Computed values

F-covered amorphous SiO2 (4.1 F atoms/nm²), ligand transfer F* + GaCl3 → Cl* + GaFCl2, which hands Cl to a top Si atom (originally bonded to 3 O and 1 F), 1.45 nm² surface cell by HSE06-D3(BJ)//r²SCAN+rVV10 (remark: not checked against measurements; one patch of a glass that a learned potential made; the surface is metastable, as it has a lower form) → E_ads before reaction (negative = bound) -0.75 eV, energy of reaction between the separated reactants and the separated products 0.89 eV, reaction energy before product desorption, relative to the separated reactants -0.07 eV, ΔE_des of the gaseous product 0.96 eV